Computed values

At the hybrid DFT (HSE06) level, Nd$_4$CuTe$_5$O$_{15}$Cl$_3$ [C2] (remark: 4f levels left out) shows a calculated minimum vertical gap between the valence and conduction bands of 3.06 eV, a calculated E$_g$ (with SOC) of 2.89 eV and a calculated smallest direct gap including spin–orbit coupling (SOC) of 2.96 eV.